Calculated properties

HSE06 ΔSCF on r²SCAN+rVV10 geometries run on hydroxylated monoclinic ZrO2(001) surface (7.5 bridging OH/nm²), surface O atom (bonded to H and 2 Zr, and to Ti of the adsorbate; 0.1 Å above the adsorbate-free surface's top heavy atom) beside the adsorbed product of the step O-H* + Ti(OiPr)4 → O-Ti(OiPr)3* + iPrOH, coverage 0.93 per nm² (remark: its lab check passed, but had no case like this; the product may have lower forms) finished: O 1s BE (vs. E_vac of the adsorbate-free surface, one-point calibration to experiment) = 537.07 eV, EB(O 1s) − EB(substrate O 1s) = 2.02 eV
PBEsol ΔSCF on r²SCAN+rVV10 geometries run on dimerized Si(100) (2×1) fully covered by OH/H pairs, one per dimer, with the OH groups in line along one side of the row, O atom (bonded to 2 Si of the surface) of reacted SOCl2 (split into Cl2S (with no bond to the surface) and O (on Si)), coverage 0.85 per nm² (remark: its lab check passed, but had no case like this; the surface is metastable, as it has a lower form; other products may be lower) finished: O 1s BE (vs. E_vac of the adsorbate-free surface, one-point calibration to experiment) = 535.71 eV
PBEsol ΔSCF on r²SCAN+rVV10 geometries run on amorphous SiO2 with 2.1 OSiMe3 and 2.1 OH per nm², O atom (in C3H6O2; bonded to H and C; donating an H bond to O) of reacted EtCOOH (turned into C4H9O2 (with CH3 from the slab, on Si)), coverage 0.69 per nm² (remark: its lab check passed, but had no case like this; one small patch, and a learned potential made the glass; the surface is metastable, as it has a lower form; other products may be lower) finished: O 1s BE (vs. E_vac of the adsorbate-free surface, one-point calibration to experiment) = 537.32 eV, EB(O 1s) − EB(substrate O 1s) = -0.22 eV
r²SCAN ΔSCF on r²SCAN+rVV10 geometries run on hydroxylated monoclinic HfO2(001) surface (7.6 bridging OH/nm²), O atom (bonded to C, and to Hf of the surface) of intact adsorbed acetylacetone (enol), coverage 0.95 per nm² (remark: its lab check passed, but had no case like this; at best metastable, as a reacted form is lower) finished: O 1s BE (vs. E_vac of the adsorbate-free surface, one-point calibration to experiment) = 536.94 eV, EB(O 1s) − EB(substrate O 1s) = 1.64 eV, O 1s initial-state shift vs. the substrate line = 0.96 eV, relaxation contribution to the O 1s chemical shift with respect to the substrate peak = 0.68 eV
r²SCAN ΔSCF on r²SCAN+rVV10 geometries run on hydroxyl-terminated α-Al2O3(0001) at a bridging OH coverage of 15.3 nm⁻², surface O atom (bonded to H and 2 Al, and to Al of the adsorbate; donating 2 H bonds to O; 0.1 Å above the adsorbate-free surface's top heavy atom) beside intact adsorbed Al(OiPr)3, coverage 0.73 per nm² (remark: its lab check passed, but had no case like this) finished: O 1s BE (vs. E_vac of the adsorbate-free surface, one-point calibration to experiment) = 536.76 eV, EB(O 1s) − EB(substrate O 1s) = 2.52 eV, O 1s initial-state shift vs. the substrate line = 1.96 eV, relaxation contribution to the O 1s chemical shift with respect to the substrate peak = 0.56 eV
r²SCAN ΔSCF on r²SCAN+rVV10 geometries run on hydroxyl-terminated wurtzite ZnO(0001) with bridging OH at a surface density of 5.6 nm⁻², surface O atom (bonded to 2 H and Zn; donating 2 H bonds to O; 0.6 Å above the adsorbate-free surface's top heavy atom) beside reacted SiH4 (split into SiH3 (on O) and H (on Zn)), coverage 0.92 per nm² (remark: its lab check passed, but had no case like this; the slab has an unscreened polarization field; the slab's own field lowers the top's lines by roughly 0.2 eV against the substrate's; other products may be lower) finished: O 1s BE (vs. E_vac of the adsorbate-free surface, one-point calibration to experiment) = 535.68 eV, EB(O 1s) − EB(substrate O 1s) = 2.41 eV, O 1s initial-state shift vs. the substrate line = 0.65 eV
PBEsol ΔSCF on r²SCAN+rVV10 geometries run on TiO2(001) (anatase, hydroxylated, terminal OH at 4.7 nm⁻²), surface O atom (bonded to H and 2 Ti; 0.8 Å below the adsorbate-free surface's top heavy atom) beside intact adsorbed EtCOOH, coverage 0.78 per nm² (remark: the real surface's full reconstruction is left out) finished: O 1s BE (vs. E_vac of the adsorbate-free surface, one-point calibration to experiment) = 536.80 eV, EB(O 1s) − EB(substrate O 1s) = 1.12 eV
HSE06 ΔSCF on r²SCAN+rVV10 geometries run on hydroxylated β-Ga2O3(010) surface with 5.8 terminal and 5.8 bridging OH groups per nm², surface O atom (bonded to 2 Ga, and to Al of the adsorbate; 1.8 Å below the adsorbate-free surface's top heavy atom) beside the adsorbed product of the step O-H* + AlMe2(OiPr) → O-AlMe(OiPr)* + CH4, coverage 0.73 per nm² (remark: its lab check passed, but had no case like this; the product may have lower forms) finished: O 1s BE (vs. E_vac of the adsorbate-free surface, one-point calibration to experiment) = 535.66 eV, EB(O 1s) − EB(substrate O 1s) = -0.09 eV